SrI2 (Fm-3m), -1.5% biaxial strain parallel to (001) by r2SCAN (remark: doubtful) → electron effective mass 0.52 m0
ordered SrHf0.5Ti0.5O3 (Pmm2) by PBEsol → electron effective mass 1.50 m0
HgCd2BeTe4 (Pm), -0.75% biaxial strain parallel to (010) by PBE → electron effective mass 0.07 m0
ordered Si0.5Ge0.5 (C2/c) by r2SCAN (remark: doubtful) → electron effective mass 0.26 m0
GePSe3 (C2/m), with the lattice vectors of SnPSe3 by WC → electron effective mass 0.22 m0
Al6PAs3Sb2 (P3m1), at p = 2 GPa by optB88-vdW → electron effective mass 0.16 m0
CuAgBr2 (R-3m), with the lattice vectors of AgCuCl2 by PBEsol → electron effective mass 0.18 m0
tetragonal SnK2Cl6 (P4/mnc) by r2SCAN → electron effective mass 0.63 m0
ordered ScIn0.5Ga0.5O3 (P1), P1 ordering, 57% unlike pairs by PBE → electron effective mass 0.40 m0
ordered CsGeCl1.5Br1.5 (Cm), at p = 0.5 GPa by PBEsol → electron effective mass 0.12 m0
NaLaHf2O6 (P4/mmm) by PBE (remark: doubtful) → electron effective mass 1.29 m0
BiSbAs2O10 (P-1), +2% biaxial strain parallel to (100) by WC → electron effective mass 0.78 m0
cubic BaTiO3 (Pm-3m) by mBJ → electron effective mass 0.77 m0 [measured: BaTiO3 (P4mm): electron mass = 6.5 m_e]
vacancy-ordered double perovskite PtRb2Br6, with the lattice vectors of K2PtBr6 by PBEsol → electron effective mass 0.39 m0
CsInO2 (P63/mmc), at 8 GPa by PBEsol → electron effective mass 0.30 m0
GeSiO4 (I-4), +2.4% biaxial strain in the (110) plane by revTPSS → electron effective mass 0.56 m0